First-principles data

a bilayer heterojunction with a SnSe2 top layer and a polar CuInP2Se6 bottom layer (√3×√3/1×1 supercell, twist angle 30°, polar layer strained to match, its polarization pointing toward SnSe2, which is on its Cu side) was studied in optB86b-vdW (remark: not checked against measurements), where its conduction band offset ΔEc (SnSe2 minus polar layer) equals -0.091 eV and its E_CBM(SnSe2) − E_vac(below the polar layer) equals -5.439 eV.

Methoxo(methyl)bis(methylcyclopentadienyl)hafnium adsorbed on a full inhibitor layer of acetylacetone (enol) (bound by Hacac + NH2* → C5H7O2* + NH3; 3.4 per nm²), less one molecule per cell, on amorphous Si3N4 with 4.3 NH2 and 4.3 NH per nm² (1.16 nm² cell) was studied in HSE06-D3(BJ)//r2SCAN+rVV10 (remark: not checked against measurements; one patch of a glass that a learned potential made; the slab has a lower form), where its non-dissociative adsorption energy (negative if bound) equals -0.94 eV.

The reaction GeCl4(g) → GeCl3* + Cl* (dissociative adsorption; the two halves go to facing atoms of two dimer rows) at whichever two nearby dimer atoms give the lowest path (bare Ge and bare Ge) on adsorbate-free Ge(001)-(2×1) (2.56 nm² slab cell) was studied in transition-state theory on r2SCAN+rVV10 (remark: this method missed its lab check on barriers; a barrierless path may exist), where its log10 of the reaction rate per free site in s⁻¹ from the gas at 1 Torr and 300 °C equals 3.2, its log10 of the reaction rate per free site in s⁻¹ from the gas at 1 Torr and 400 °C equals 3.0, its log10 of the reaction rate per free site in s⁻¹ from the gas at 1 Torr and 500 °C equals 2.8, its log10 of the rate constant in s⁻¹ from the adsorbed state at 300 °C equals 10.5, its log10 of the rate constant in s⁻¹ from the adsorbed state at 400 °C equals 10.8 and its log10 of the rate constant in s⁻¹ from the adsorbed state at 500 °C equals 11.0.

the gas-phase reaction Ru(EtCp)(dmpd) + Si(OH)4 → Ru(OSi(OH)3)(EtCp) + Hdmpd (second reactant: a molecular model of a silanol, in a model with no Si-H; surface modeled: silica; Hdmpd: 2,4-dimethyl-1,3-pentadiene, dmpd: 2,4-dimethylpentadienyl) was studied in transition-state theory with Eckart tunneling on PBE0-D3(BJ)//ωB97X-D3(BJ) (remark: not checked against measurements; part of the path wasn't followed, so the barrier may be higher), where its base-10 logarithm of the limiting high-pressure rate constant k∞ in cm³ molecule⁻¹ s⁻¹ at 100 °C equals -28.9, its base-10 logarithm of the limiting high-pressure rate constant k∞ in cm³ molecule⁻¹ s⁻¹ at 200 °C equals -24.4, its base-10 logarithm of the limiting high-pressure rate constant k∞ in cm³ molecule⁻¹ s⁻¹ at 300 °C equals -22.0 and its base-10 logarithm of the limiting high-pressure rate constant k∞ in cm³ molecule⁻¹ s⁻¹ at 400 °C equals -21.1.

cubic perovskite SrNbO3 (cell and coordinates from the r²SCAN meta-GGA) was studied in PBEsol + Boltzmann transport with a constant mean free path (remark: the same calculation in r2SCAN missed its lab check), where its 1/(e·abs(mean RH)) at 295 K equals 2.02 ×10²² cm⁻³ and its carrier Hall mobility normalised to a mean free path of 1 nm at 295 K equals 2.09 cm² V⁻¹ s⁻¹.

The reaction [C5H9O2]* + Hf(NMe2)4 → NMe2* + [C5H9O2]Hf(NMe2)3* (Hf(NMe2)4 = tetrakis(dimethylamido)hafnium) at a full inhibitor layer of pivalic acid (bound by tBuCOOH + OH* → C5H9O2* + H2O; 3.3 per nm²) on a-HfO2 slab with 6.7 surface OH per nm² (lateral cell area: 1.19 nm²) was studied in r2SCAN+rVV10 (remark: not checked against measurements; a chelated product may be lower; a product has no bond to the surface, and might desorb; one patch of a glass that a learned potential made), where its reaction energy with the products still adsorbed, referenced to the separated reactants equals 0.29 eV.

Within r2SCAN+rVV10, an F atom (bonded to B) of intact adsorbed BF3 on bare TiN(100) (coverage 0.86 per nm²) is found to have a F-B bond distance of 1.38 Å and a height h above the top non-H atom of the adsorbate-free slab of 2.4 Å.

Within rev-vdW-DF2, *CH2CN → *CHCN + *H over Co(0001) is found to have a length of the breaking C-H bond in the transition state of 1.59 Å, a magnitude of the imaginary frequency at the transition state in the rigid-slab approximation of 877 cm⁻¹, a total net Bader charge of the adsorbed species in the TS geometry of -0.91 e and a ZPE(TS) − ZPE(reactant state) of -0.15 eV.